Simulation summary

At the PBEsol level, Bi2O6SnZr (R3) shows a directionally averaged hole effective mass (harmonic mean) of 0.707 m_0.
According to HSE06, S3Sc2 (Fddd) has a calculated E_g^dir of 2.037 eV and a directionally averaged hole effective mass (harmonic mean) of 0.461 m_0. Experimentally, it has a band gap of 2.8 eV.
According to r2SCAN, MgO5V2 (Cmcm) (+1.2% strain applied along the [001] axis) has a longest O bond length in the first coordination shell of 2.026 Å and an average lateral strain of -0.370 %.
At the HSEsol level, F6GaKNi (P312) (collinear up-up-down state) shows a calculated energy gap of 6.38 eV.
At the r²SCAN+D3(BJ) level, C6H4ClNO (P21) (-1% equibiaxial strain in (100)) shows a directionally averaged hole effective mass (harmonic mean) of 2.932 m_0, a strain energy of 0.139 meV/atom and a mean in-plane stress (negative in compression) of -0.188 GPa.
According to LDA, BrCl2Rb (R-3m) (+1% equibiaxial strain in (0001)) has a m_e* of 0.89 m_0.
According to vdW-DF3-opt2, AlNaSTe (I212121) has a calculated E_g^dir of 2.606 eV.
According to PBE0-1/3, AgBC4N3P (R3m) (+1.2% strain applied along the [11-20] axis) has a calculated E_g^dir of 6.583 eV.